Formula; Space group; System; Theory; Remark; Result
In5ScO4; P-3; -; r2SCAN meta-GGA; -; enthalpy of formation -1.7 eV atom⁻¹
Be6P3N; P1; -; diffusion Monte Carlo on cohesion (with LDA's fixed nodes); -; atomisation energy per atom calculated with diffusion QMC 3.97 eV atom⁻¹
ZrZnN; Pbcm; -; r2SCAN meta-GGA; -; calculated band gap 0.0 eV
GaScSb2; P3m1; -; r²SCAN+rVV10; -; "mass per unit volume 5.39 g/cc; energy relative to the most stable decomposition products 242 meV atom⁻¹; cohesive energy Ec 3.64 eV atom⁻¹; DOS at EF 0.09 per eV per atom"
Au2SbO3; Pmmm; -; r²SCAN+rVV10; -; "mass per unit volume 10.62 g/cc; energy relative to the most stable decomposition products 296 meV atom⁻¹; cohesive energy Ec 3.76 eV atom⁻¹; DOS at EF 0.16 per eV per atom"
Ba3NF3; P21/m; (10-1) surface; r2SCAN meta-GGA; -; ionization potential (IP) 2.9 eV
Fe9Rh4Pd3; Pm-3m; (211) surface; r2SCAN meta-GGA; -; surface formation energy 2.1 J/m²
LiAl2SiB6O16H3; Cm; -; r2SCAN meta-GGA; -; magnetic moment per atom 0.0 μ_B/atom
FeTe; I-4m2; -; r²SCAN+rVV10; the magnetic order is undecided; magnetic moment per atom 0.0 μ_B/atom
SrHF; F-43m; -; r2SCAN meta-GGA; -; volume per atom 16 Å³ per atom
In2MoO6; P63/mcm; -; r2SCAN meta-GGA; -; calculated direct gap Eg^dir 1.69 eV
TiTa2W2B4C3; P-6m2; (10-12) surface; r2SCAN meta-GGA; -; surface formation energy 3.4 J/m²